DFT results

1. In2GaAl2N5 (R3m, no. 160): GGA-PBEsol min. optical phonon freq. at Γ (imag. as negative) 59.63 cm⁻¹
2. Cs2NaAlF6 (Fm-3m): GGA-PBEsol min. optical phonon freq. at Γ (imag. as negative) 83.42 cm⁻¹
3. YPdAs (F-43m): r2SCAN meta-GGA min. optical phonon freq. at Γ (imag. as negative) 144.8 cm⁻¹
4. RbAuH2I4 (I222, no. 23), lattice parameters set to RbAgH2I4 values: r2SCAN meta-GGA min. optical phonon freq. at Γ (imag. as negative) -51.33 cm⁻¹, mean clamped-ion dielectric constant 4.090, long-wavelength refractive index n_∞ averaged over polarisation directions 2.022